According to rVV10, WMoSTe3 in P3m1 (+1.2% uniaxial strain along [1-100]) has a volume of 24 Å³ per atom.
According to DFT (LDA), Pb3S8Si in R-3m, no. 166 (+0.8% biaxial strain parallel to (0001)) has a volume of 23 Å³ per atom.
At the DFT-PBE level, thallium bismuth diselenide (TlBiSe2) in R-3m, no. 166 shows a density of 7.703 g/cm³, a mean distance to the nearest neighbour of 3.068 Å, a lattice constant a of 4.316 Å, a lattice constant c of 22.91 Å and a mean distance from the Tl site to its 6 nearest neighbours of 3.301 Å. As measured, TlBiSe2 (R-3m) has a = 4.24, c = 22.33 Å (rhombohedral, hexagonal axes).
According to DFT-PBE, Zr4CN3 in Pm-3m has a bulk modulus of 244 GPa.
At the GFN1-xTB (tight binding) level, ordered Bi2S0.5Se0.5Te2 in C2/m, no. 12 (at p = 6 GPa) shows a volume of 26 Å³ per atom.
According to DFT-PBEsol, BaFeO3 in Pm-3m, no. 221 (spins antiparallel between neighbouring (111) planes) has a density of states within about 0.4 eV of the Fermi level of 0.317 states/eV per atom, a largest spin moment on one atom of 2.606 μB and an energy relative to the ferromagnetic start of 217.4 meV per Fe atom.
According to DFT-PBEsol, ordered Sn0.5Si1.5GeC in Pmm2, no. 25 (-0.75% [010] uniaxial strain) has a volume of 16 Å³ per atom.
At the DFT (LDA) level, O6Pb2TaTi in P4/mmm, no. 123 (+0.8% [110] uniaxial strain) (remark: doubtful) shows a magnetic moment of 0.0 μB per atom.